Computed values

When Rb5F4I (space group P4/mmm) (at 1.5 GPa) is calculated with HSE06@PBE, the theoretical smallest direct gap is 4.250 eV.